Calculated properties

DFT-LDA predicts that the (201̄) face of Zr₂NiGe₂ in C2/m (no spin) has a surface energy σ of 1.8 J/m^2.

r2SCAN+rVV10 predicts that CuGeAsTe in R3m has a bulk elastic modulus of 66 GPa.

r2SCANh gives BaMg15Se8S8 in Fmm2 (no spin) a D_calc of 2.85 g/cm^3.

r2SCAN+U predicts that SrCoRuO₅ in C2/c has an atomic volume of 13 Å³ per atom.

r2SCAN meta-GGA gives chalcopyrite cadmium tin diphosphide in I4̄2d a bulk elastic modulus of 65 GPa.

DFT-LDA gives the (001) face of Hf₄N₅ in I4/m an E_vac − E_F of 3.3 eV.

r2SCAN+rVV10 predicts that TaS5 in Cmcm has a formation energy per atom of -0.5 eV per atom.

r2SCAN+rVV10 predicts that Zr₅O₂ in C2/c has a calculated band gap E_g of 0.0 eV.

HSE06 hybrid DFT predicts that In₃AsSe₆ in P1̄ has a calculated band gap E_g of 1.4 eV.

HSE06 hybrid DFT gives SbXe₈I₇F₅₆ in I4 a calculated band gap E_g of 4.5 eV.

r2SCAN+rVV10 gives chalcopyrite LiInTe2 in I-42d (no spin) a D_calc of 4.79 g/cm^3 and a cohesive energy of 3.07 eV per atom. In experiments on LiInTe2 (tetragonal, I-42d), the density is 4.87 g/cm³.

r2SCAN meta-GGA gives Cu2CdSiSe2S2 in C2 a formation energy of the most stable exchange antisite pair of 0.39 eV.